{"formula": "α-Al₂O₃", "sg": "#167", "case": "platinum substituting for aluminum, net spin 1 μB at charge +2 and 0 μB at charge +1", "xc": "HSE06", "configuration-coordinate difference ΔQ between the q = +2 and q = +1 equilibrium geometries [amu^½ Å]": 1.09, "largest atomic displacement between the +2 and +1 charge states [angstrom]": 0.13}